Crystal  Space group  System  expt.  Functional  Calculated band gap [eV]
LuCuTe2  P3m1  -  -  HSE06  1.2
AlGa₂InSb₄  Pmn2₁  -  -  HSE06  0.8
CaO₅SiTi  C2/c  -  -  GW (G0W0 from r²SCAN)  5.3
Li2CoO3  C2/m  -  -  r²SCAN+U  1.6
ZrRhBi  F-43m  -  -  HSE06  1.3
CaLu₂Se₄  I4₁/amd  -  -  DD-r²SCANH with spin-orbit coupling  2.9
IrSSb  Pca2₁  no spin  -  r²SCAN  1.3
InS₂Tl-II  R3̄m  -  InS2Tl (C2/c): band gap = 2.2 eV (indirect)  HSE06  1.2